1. RuO2(100) [P42/mnm]/CaSnO3(100) [Pnma] interface: r²SCAN+rVV10 with HSE06 band edges (remark: this method failed a lab check: a barrier's change between two metals on one substrate) electron barrier 1.11 eV, hole barrier 3.10 eV
2. Mo substituting for Co at the CoSi2(001)/Si(001) interface with a half monolayer of Co, 1.69×10¹⁴ per cm²: DFT-r2SCAN (remark: another sort of site lies lower; a lone dopant may differ; an idealized interface; this method failed its lab check) electron barrier 0.44 eV, hole barrier 0.34 eV
3. HfSi2/GaP(001) contact: r²SCAN with HSE06 band edges (remark: this method failed a lab check: a barrier's change between two contacts on one III–V crystal; this method failed a lab check: a barrier's change between two nitrides or other such compounds on Si or Ge) electron barrier 1.20 eV, hole barrier 1.04 eV
4. LuS(100) [Fm-3m]/AlInAs2(001) [P-4m2] [zincblende (100)] interface: r²SCAN+rVV10 with HSE06 band edges (remark: this method failed a lab check: a barrier's change between two metals on one substrate) electron barrier 0.36 eV, hole barrier 1.03 eV
5. Pm-3n V3Sb(100) on P63mc CdS(11-20): r²SCAN+rVV10 with HSE06 band edges (remark: this method failed a lab check: a barrier's change between two metals on one substrate) electron barrier 0.36 eV, hole barrier 1.83 eV
6. Ca on AlGaAs2(001): r²SCAN with HSE06 band edges (remark: this method failed a lab check: a barrier's change between two contacts on one III–V crystal; this method failed a lab check: a barrier's change between two nitrides or other such compounds on Si or Ge) electron barrier 0.15 eV, hole barrier 1.58 eV
7. ZrSiSe(001) [P4/nmm]/Cu2CdSnTe4(103) [I-42m] interface: r²SCAN+rVV10 with HSE06 band edges (remark: this method failed a lab check: a barrier's change between two metals on one substrate) electron barrier 0.37 eV, hole barrier 0.14 eV
8. Cl as an interstitial at the interface of TiN(111) on 4H-SiC(0001), 3.05×10¹⁴ per cm²: DFT-r2SCAN (remark: the cell has a built-in field; a lone dopant may differ; an idealized interface; this method failed its lab check on Si and Ge) electron barrier 0.63 eV, hole barrier 1.97 eV
9. YF3(111) covered by Pt(111): r²SCAN+rVV10 with HSE06 band edges electron barrier 5.26 eV
10. Rh2P/β-Ga2O3(100) contact: r²SCAN with HSE06 band edges (remark: this method failed its lab check) electron barrier 0.92 eV, hole barrier 3.27 eV
11. ZrSi2(010) [Cmcm]/Gd3NbO7(010) [Cmcm] interface: r²SCAN+rVV10 with HSE06 band edges (remark: this method failed a lab check: a barrier's change between two metals on one substrate; 4f levels left out) electron barrier 1.85 eV, hole barrier 2.41 eV
12. GaN–a-Zr0.7Sc0.3O1.13N0.48 interface: r²SCAN with hybrid band edges (remark: a learned potential made the glass; this method failed a lab check: barrier for electrons) electron barrier 0.936 eV
13. Pm-3m TiIr3(100) on I-42m Cu2CdSiTe4(001): r²SCAN+rVV10 with HSE06 band edges (remark: this method failed a lab check: a barrier's change between two metals on one substrate) electron barrier 0.90 eV, hole barrier 0.24 eV
14. Au(111) [Fm-3m]/K3Bi(0001) [P63/mmc] interface: r²SCAN+rVV10 with HSE06 band edges (remark: this method failed a lab check: a barrier's change between two metals on one substrate) electron barrier -0.49 eV
15. TiW(110) [Fd-3m] [bcc (110)]/Ca3PN(110) [Pm-3m] interface: r²SCAN+rVV10 with HSE06 band edges (remark: this method failed a lab check: a barrier's change between two metals on one substrate) electron barrier 0.32 eV, hole barrier 1.29 eV
16. WN(10-10) [P-6m2]/FeAs2(101) [Pnnm] interface: r²SCAN+rVV10 with HSE06 band edges (remark: this method failed a lab check: a barrier's change between two metals on one substrate) electron barrier 0.46 eV, hole barrier 0.87 eV
17. PdCoO2(01-15) [R-3m]/ThS2(001) [Pnma] interface: r²SCAN+rVV10 with HSE06 band edges (remark: this method failed a lab check: a barrier's change between two metals on one substrate) electron barrier 0.51 eV, hole barrier 1.13 eV
18. RhIn/InP(001) contact: r²SCAN with HSE06 band edges (remark: this method failed its lab check) electron barrier 0.40 eV, hole barrier 0.94 eV
19. Pb-terminated PbTiO3(100) covered by Mo(110): r²SCAN+rVV10 with HSE06 band edges electron barrier 0.67 eV
20. Cmcm CaTi2O4(001) on P63mc AlN(10-10): r²SCAN+rVV10 with HSE06 band edges (remark: this method failed a lab check: a barrier's change between two metals on one substrate) electron barrier 2.26 eV, hole barrier 3.38 eV
21. B2O3(01−11) covered by Sn(100): r²SCAN+rVV10 with HSE06 band edges electron barrier 3.04 eV
22. NiSi/InAlAs2(001) contact: r²SCAN with HSE06 band edges (remark: this method failed a lab check: a barrier's change between two contacts on one III–V crystal; this method failed a lab check: a barrier's change between two nitrides or other such compounds on Si or Ge) electron barrier 0.59 eV, hole barrier 0.77 eV
23. Sr/CdZnTe2(001) contact: r²SCAN with HSE06 band edges (remark: this method failed a lab check: a barrier's change between two contacts on one III–V crystal; this method failed a lab check: a barrier's change between two nitrides or other such compounds on Si or Ge) electron barrier -0.20 eV, hole barrier 1.68 eV
24. Pb/Ge(111) contact: r²SCAN with HSE06 band edges electron barrier 0.73 eV, hole barrier -0.08 eV [experiment: Pb on Ge: Schottky barrier for electrons = 0.38 eV (300 K, n-type, highest reported value)]
25. ZrSi on Si(001), with segregated Ag: r²SCAN with HSE06 band edges (remark: this method failed its lab check) electron barrier 0.54 eV, hole barrier 0.58 eV
26. AuAl2/AlGaN2(0001) contact: r²SCAN with HSE06 band edges (remark: this method failed its lab check) electron barrier 0.97 eV, hole barrier 3.22 eV
27. Cu(111)/ML PdSe2 contact: r²SCAN+rVV10 with HSE06 band edges (remark: the sheet didn't stay whole; this method failed a lab check: a barrier's change between two contacts, against spectra) electron barrier 0.907 eV, hole barrier 1.338 eV
28. Os/AlP(001) contact: r²SCAN with HSE06 band edges (remark: this method failed a lab check: a barrier's change between two contacts on one III–V crystal; this method failed a lab check: a barrier's change between two nitrides or other such compounds on Si or Ge) electron barrier 0.59 eV, hole barrier 1.67 eV
29. YAg(100) [Pm-3m]/ScAlN2(010) [Pmc21] [wurtzite (10-10)] interface: r²SCAN+rVV10 with HSE06 band edges (remark: this method failed a lab check: a barrier's change between two metals on one substrate) electron barrier 1.63 eV, hole barrier 2.58 eV
30. PdCu3/BeTe(001) contact: r²SCAN with HSE06 band edges (remark: this method failed its lab check) electron barrier 2.14 eV, hole barrier 0.27 eV
31. Ti2N/β-Ga2O3(100) contact: r²SCAN with HSE06 band edges (remark: this method failed its lab check) electron barrier 0.22 eV, hole barrier 3.96 eV
32. C2/m TaSb2(10-1) on F-43m BeS(110): r²SCAN+rVV10 with HSE06 band edges (remark: this method failed a lab check: a barrier's change between two metals on one substrate) electron barrier 1.89 eV, hole barrier 2.19 eV